Calculated properties

ScPtAg2 intermetallic (P4/mmm), at a pressure of 10 GPa by GGA-PBEsol -> DOS within ~0.2 eV of EF 0.664 states/eV per atom, mean Fermi velocity ⟨vF⟩ 4.154 10⁵ m/s
ordered Ba2AuAs0.5P0.5 (P2/m) by PET-MAD-S 1.6+D3(BJ) (machine-learned potential) (remark: without LO-TO splitting) -> highest optical phonon frequency at Γ 205 cm^-1
InGa3As4 (R3m) by LDA -> atomic volume 23.6 Å3/atom
ZnCd4S2Se3 (R3m) by r²SCAN -> lowest zone-center optical phonon frequency (negative if imaginary) 25.19 cm^-1
Sr6SnPbNF (F-43m) by LDA -> heat of formation -1.32 eV atom⁻¹
BaSrZn intermetallic (F-43m) by r²SCAN -> DOS within ~0.2 eV of EF 1.434 states/eV per atom, mean Fermi velocity ⟨vF⟩ 2.902 10⁵ m/s, Drude ħω_p (rms average over x, y and z) 2.746 eV, (ρλ)_avg over directions 19.41 10⁻¹⁶ Ω m²
Tl2CdGeS4 (I-42m) by PET-MAD-S 1.6 (machine-learned potential) -> bulk modulus B0 30 GPa
Al2SeSCl2 (Pm) by B3LYP -> calculated electronic band gap 5.17 eV